## Y$_3$Bi$_5$O$_{12}$ (I$\bar{4}$3m)
G0W0 from r2SCAN (with r2SCAN's spin-orbit coupling added) results
smallest direct bandgap in single-shot GW (G₀W₀) with spin–orbit effects: 4.25 eV
calculated ΔE$_g$ (direct minus fundamental, SOC-corrected G0W0): 0.00 eV